Simulation summary

Within r2SCAN on r2SCAN+rVV10 geometries, a Cl atom (bonded to Mo) of intact adsorbed MoCl5 on bare (110)-oriented tantalum surface (at a coverage of 0.81/nm²) (remark: at best metastable, as a reacted form is lower; a charge-transfer final state, so the main line may lie higher) is found to have a Bader charge of Cl with the core hole (hole charge included) of 0.00 e and a Bader electron gain ΔN of the adsorbate in response to core ionization (overestimates the transferred charge) of 0.82.
Within r²SCAN, the Cl interstitial (Cl<sub>i</sub>) in Mo<sub>3</sub>Si (trimolybdenum silicide) [No. 223] (a further low-energy site, Cl surrounded by 1 Si and 3 Mo, offset 1.39 Å from the closest undisplaced Si position) is found to have a q<sub>Bader</sub>(Cl) of -1.14 e and a chlorine atomic volume V from Bader partitioning of 13.5 Å^3.
A Cl atom (in Cl3HOV; bonded to V; one of 2 alike) of the adsorbed product of the step O-H* + VOCl3 → O-VCl3(OH)* on α-cristobalite SiO2(101) with 4.9 single silanols per nm² (coverage 0.61 per nm²) was studied in r2SCAN on r2SCAN+rVV10 geometries (remark: the product may have lower forms), where its ground-state partial charge on Cl from Bader analysis equals -0.41 e, its Bader charge of Cl with the core hole (hole charge included) equals 0.12 e, its Bader electron gain ΔN of the adsorbate in response to core ionization (overestimates the transferred charge) equals 0.19 and its range (max − min) of Cl 2p3/2 shifts over like atoms in the initial-state approximation equals 0.18 eV.
Within r²SCAN, interstitial Cl (Cl<sub>i</sub>) diffusion in Ti (titanium) [No. 194] (at the highest saddle for in-plane diffusion in (001), Cl coordinated by 6 Ti, host Ti displaced off lattice sites) is found to have a q<sub>Bader</sub>(Cl) of -1.36 e and a chlorine atomic volume V from Bader partitioning of 17.9 Å^3.
A Cl atom (bonded to Hf) of intact adsorbed HfCl4 on bare Pt(111) (coverage 0.94 per nm²) was studied in r2SCAN on r2SCAN+rVV10 geometries (remark: a charge-transfer final state, so the main line may lie higher), where its Bader charge of Cl with the core hole (hole charge included) equals 0.06 e and its Bader electron gain ΔN of the adsorbate in response to core ionization (overestimates the transferred charge) equals 0.61.
A Cl atom (bonded to Nb, and to Hf of the surface; Cl-Nb 2.58 Å, Cl-surface Hf 2.81 Å) of intact adsorbed NbCl5 on (-111)-oriented monoclinic HfO<sub>2</sub> after surface hydroxylation (2.3 × 10¹⁴ terminal and 2.3 × 10¹⁴ bridging OH groups/cm²) (at a coverage of 0.76/nm²) was studied in r2SCAN on r2SCAN+rVV10 geometries (remark: a bond of the surface opens), where its ground-state partial charge on Cl from Bader analysis equals -0.67 e, its Bader charge of Cl with the core hole (hole charge included) equals 0.01 e and its Bader electron gain ΔN of the adsorbate in response to core ionization (overestimates the transferred charge) equals 0.16.
Within r2SCAN on r2SCAN+rVV10 geometries, a Cl atom (bonded to Mo; Cl-Mo 2.32 Å) of intact adsorbed MoO2Cl2 on GaN(10-10) with one NH<sub>2</sub> on each surface Ga atom and one H on each surface N atom (at a coverage of 1.01/nm²) is found to have a ground-state partial charge on Cl from Bader analysis of -0.53 e, a Bader charge of Cl with the core hole (hole charge included) of 0.10 e and a Bader electron gain ΔN of the adsorbate in response to core ionization (overestimates the transferred charge) of 0.22.
A Cl atom (bonded to W) of intact adsorbed WOCl4 on bare (111)-oriented iridium surface (at a coverage of 0.98/nm²) was studied in r2SCAN on r2SCAN+rVV10 geometries (remark: partly dissociated, with a bond stretched by over 18%; at best metastable, as a reacted form is lower; a charge-transfer final state, so the main line may lie higher), where its Bader charge of Cl with the core hole (hole charge included) equals 0.05 e and its Bader electron gain ΔN of the adsorbate in response to core ionization (overestimates the transferred charge) equals 0.87.
A Cl atom (bonded to Al of the surface) of reacted BCl3 (split into BCl2 (on O) and Cl (on Al)) on α-Al<sub>2</sub>O<sub>3</sub> with a hydroxylated (0001) facet carrying terminal OH at 5.1 nm⁻² and bridged OH at 5.1 nm⁻² (at a coverage of 0.73/nm²) was studied in r2SCAN on r2SCAN+rVV10 geometries (remark: other products may be lower), where its ground-state partial charge on Cl from Bader analysis equals -0.81 e, its Bader charge of Cl with the core hole (hole charge included) equals 0.04 e and its Bader electron gain ΔN of the adsorbate in response to core ionization (overestimates the transferred charge) equals 0.13.
A Cl atom (in Cl3Zr; bonded to Zr; one of 2 alike) of the adsorbed product of the step ZrCl4 → ZrCl3* + Cl* on clean Ge(100)-p(2×2) with buckled dimers (at a coverage of 0.78/nm²) was studied in r2SCAN on r2SCAN+rVV10 geometries (remark: the product may have lower forms), where its ground-state partial charge on Cl from Bader analysis equals -0.59 e, its Bader charge of Cl with the core hole (hole charge included) equals 0.08 e, its Bader electron gain ΔN of the adsorbate in response to core ionization (overestimates the transferred charge) equals 0.48 and its range (max − min) of Cl 2p3/2 shifts over like atoms in the initial-state approximation equals 0.34 eV.
Within r2SCAN on r2SCAN+rVV10 geometries, a Cl atom (bonded to W, and to 2 Ru of the surface) of intact adsorbed WCl5 on O-precovered Ru(0001) (0.25 ML, hcp sites, 2×2) (at a coverage of 0.99/nm²) is found to have a ground-state partial charge on Cl from Bader analysis of -0.44 e, a Bader charge of Cl with the core hole (hole charge included) of -0.01 e and a Bader electron gain ΔN of the adsorbate in response to core ionization (overestimates the transferred charge) of 0.73.
Within r2SCAN on r2SCAN+rVV10 geometries, a Cl atom (bonded to W, and to 2 Rh of the surface; Cl-W 2.59 Å, Cl-surface Rh 2.49 to 2.52 Å) of intact adsorbed WOCl4 on bare (111)-oriented rhodium surface (at a coverage of 1.01/nm²) (remark: partly dissociated, with a bond stretched by over 18%; at best metastable, as a reacted form is lower) is found to have a ground-state partial charge on Cl from Bader analysis of -0.46 e, a Bader charge of Cl with the core hole (hole charge included) of -0.02 e and a Bader electron gain ΔN of the adsorbate in response to core ionization (overestimates the transferred charge) of 0.69.
A Cl atom (in ClF; bonded to F, and to La of the surface) of reacted ClF3 (split into ClF (on La) and 2 × F (on La)) on pristine hexagonal La<sub>2</sub>O<sub>3</sub>(0001) (at a coverage of 0.83/nm²) was studied in r2SCAN on r2SCAN+rVV10 geometries (remark: other products may be lower), where its ground-state partial charge on Cl from Bader analysis equals 0.33 e.